Simulation summary

Task: estimate the r2SCAN, for the best-conducting or the mean polarisation result for WI2F6 (Fmm2).
Answer: interband onset energy (interband ε₂ = 1, best-conducting or average polarisation) 0.58 eV

Q: What does r2SCAN+rVV10, for the best-conducting or the mean polarisation give for Y2HS2 (P4/nmm)?
A: The interband onset energy (interband ε₂ = 1, best-conducting or average polarisation) is 0.55 eV and the lowest plasmon energy for the most conductive or the average polarisation is 1.96 eV.

Task: estimate the r2SCAN+rVV10, for the best-conducting or the mean polarisation result for K4H2Cl (R-3m).
Answer: interband onset energy (interband ε₂ = 1, best-conducting or average polarisation) 4.54 eV and lowest plasmon energy for the most conductive or the average polarisation 1.38 eV

Q: What does r2SCAN+rVV10, for the best-conducting or the mean polarisation give for the rubidium scandium bromide RbScBr3 (P63/mmc)?
A: The interband onset energy (interband ε₂ = 1, best-conducting or average polarisation) is 0.35 eV and the lowest plasmon energy for the most conductive or the average polarisation is 1.75 eV.

Q: What does r2SCAN, for the best-conducting or the mean polarisation give for B2 AlY?
A: The interband onset energy (interband ε₂ = 1, best-conducting or average polarisation) is 0.43 eV and the lowest plasmon energy for the most conductive or the average polarisation is 13.70 eV.

Q: What does r2SCAN+rVV10, for the best-conducting or the mean polarisation give for 1T-TaS2?
A: The interband onset energy (interband ε₂ = 1, best-conducting or average polarisation) is 0.68 eV and the lowest plasmon energy for the most conductive or the average polarisation is 21.71 eV.